Calculated properties

TiPbCl$_6$ (space group R3) by PET-MAD-S 1.6+D3(BJ) (machine-learned potential) (remark: without LO-TO splitting) -> highest Γ-point phonon frequency 330 1/cm
Be$_3$CdSSe$_3$ (space group R3m), point defect Sb$_{\mathrm{S}}$, substituted fraction x = 1/4 by rev-vdW-DF2 -> maximum local spin moment 0.202 μB
Al$_3$Ag (space group C2/m), (100) facet, 14.3 Å thick film by GGA-PBEsol (remark: doubtful: it includes the strain energy of another functional's geometry) -> surface formation energy 0.8 J m-2
AlInPAs (space group R3m), (11$\bar{2}$0) facet, 4.1 Å thick film by PET-MAD-S 1.6 (machine-learned potential) -> surface formation energy 0.6 J m-2
GaInSe$_2$ (space group R3m), two-dimensional (2D) nanosheet, 2 ML by GGA-PBE (remark: doubtful) -> electron affinity (EA) 4.7 eV
baddeleyite TiO$_2$, (100) facet, 14.1 Å thick film by HSEsol -> electron affinity (EA) 5.0 eV [lab value: TiO2 (rutile, P42/mnm): electron affinity = 4 eV (single crystal, derived from Au barrier height, assuming effective mass 9 m0, Au Schottky barrier)]
SnNi$_3$ (space group Pmmn), (100) facet, 4.3 Å thick film by GGA-PBE -> DOS within ~0.2 eV of E$_F$ 1.552 states/eV per atom
matlockite-type SrFCl (space group P4/nmm) by PBE+D3 (remark: doubtful) -> hole eff. mass (directional harmonic avg.) 1.587 m_0
B2 TlCa by GGA-PBE -> DOS within ~0.4 eV of E$_F$ 0.522 states/eV per atom
Al$_3$Ga$_3$P$_2$As$_4$ (space group P3m1) by SevenNet-l3i5 (machine-learned potential) -> polycrystalline shear modulus in the Voigt-Reuss-Hill approximation 32.35 GPa, isotropic Young's modulus in the Voigt–Reuss–Hill (VRH) scheme 83.55 GPa, C$_{11}$ 113.8 GPa, C$_{12}$ 48.90 GPa, C$_{13}$ 36.15 GPa, C$_{33}$ 131.1 GPa
HfSiC$_2$ (space group P6$_3$mc), (10$\bar{1}$0) facet, 11.7 Å thick film by GGA-PBE -> vacuum work function 3.9 eV
W$_3$GeSi$_5$ (space group Imm2), point defect As$_{\mathrm{Si}}$ (next to 5 Si and 5 W), substituted fraction x = 1/15 by MACE-MPA-0 (machine-learned potential) -> energy of substitution 1.4 eV